Calculated properties

crystal, symmetry, case, method, remark, result
Sc2GaAl3N6, "Cm, monoclinic", -, PBEsol, -, lattice constant a 11.66 Å; lattice constant b 3.253 Å; lattice constant c 7.643 Å
GeTe, -, nanosheet, HSE06@PBE, -, ionization potential 4.46 eV
MgPb, "Pmma, orthorhombic", "(100)-oriented surface, 13.3 Å thick film", PBEsol, -, surface energy 0.47 J/m2
HfTi2Nb2N5, "C2/m, monoclinic", "neutral nitrogen monovacancy (next to 2 Hf, 1 Nb and 3 Ti), 30-atom simulation cell, with respect to the elemental phases", PBEsol, -, formation energy 3.00 eV
KO4Cl, -, "slab model of the (001) surface, with a thickness of about 7 Å", LDA, -, electron affinity 2.08 eV
ordered ZnS0.5Te0.5, "R3m, rhombohedral", "neutral zinc monovacancy (next to 3 S and 1 Te), 28-site supercell", r²SCAN, -, mean outward shift of the defect site's first shell of neighbours 0.055 Å; largest shift of a host atom 0.243 Å
marcasite-type NiSb2, -, "(010)-oriented surface, 12.8 Å thick film", PBE, -, density of states within about 0.2 eV of the Fermi level 0.552 states/eV per atom
WSiC2, "R3m, rhombohedral", "aluminum incorporated on the silicon sublattice, substitution level 1/7", r2SCAN+SOC, -, density of states within about 0.4 eV of the Fermi level 0.332 states/eV per atom
WC-type TaC, -, "(11-20)-oriented surface, 6.1 Å thick film", PBE, -, mean distance to the nearest neighbour 2.123 Å; distance between the film's outermost nuclei 4.352 Å; shortest distance between two atoms 2.049 Å
ordered Si1.5Ge0.5C, "C2, monoclinic", -, PBEsol, -, calculated widest gap near the Fermi level 0.353 eV; calculated gap between filled and empty levels 0.353 eV
ordered Hf1.5Zr0.5MoN3, "R3, rhombohedral", "sodium incorporated on the zirconium sublattice, substitution level 1/4", PBEsol, -, density of states within about 0.4 eV of the Fermi level 0.436 states/eV per atom
stishovite (SiO2), "P42/mnm, tetragonal", "neutral oxygen interstitial, 24-atom supercell, Si-rich conditions", PET-OMat-S (machine-learned potential), -, formation energy 9.39 eV
ordered NbAs0.5P0.5, "Cm, monoclinic", "neutral arsenic monovacancy (site 2 of 3), 36-site supercell", r²SCAN, -, density of states within about 0.4 eV of the Fermi level 0.356 states/eV per atom
LuRu3C, "Cmmm, orthorhombic", "neutral carbon interstitial, 30-atom supercell, +2.4% in-plane biaxial strain, (110)-oriented in the ordered crystal's frame", PBEsol, -, largest shift of a host atom 0.223 Å
Al6As3Sb2P, Cm, -, PBEsol, doubtful, electron effective mass 0.32 m_e
ZrSeTe, P-6m2, -, PBEsol, "doubtful: the average over energy may be far from the value at the Fermi level itself, and can even change the other way", density of states within about 0.4 eV of the Fermi level 0.557 states/eV per atom